Calculated properties

amorphous SiO2 with 2.1 OSiMe3 and 2.1 OH per nm², recoil ejection of Si(CH3)3 from the surface, kick along the outward normal to the group Si(CH3)3 as a whole, which has 1 Si-O bond to the surface and whose Si lies 2.09 Å below the highest atom, 1.45 nm² cell at 0 K, one trajectory after a recoil of 11.59 eV by r2SCAN molecular dynamics (remark: a learned potential made the glass) → kinetic energy of the Si(CH3)3 along the normal (at 10.3 fs) 9.85 eV, kinetic energy of the Si(CH3)3 along the normal (at 20.8 fs) 7.76 eV, kinetic energy of the Si(CH3)3 along the normal (at 31.3 fs) 6.09 eV, kinetic energy of the Si(CH3)3 along the normal (at 44.8 fs) 4.48 eV, kinetic energy of the Si(CH3)3 along the normal (at 61.3 fs) 3.02 eV, kinetic energy of the Si(CH3)3 along the normal (at 80.8 fs) 1.98 eV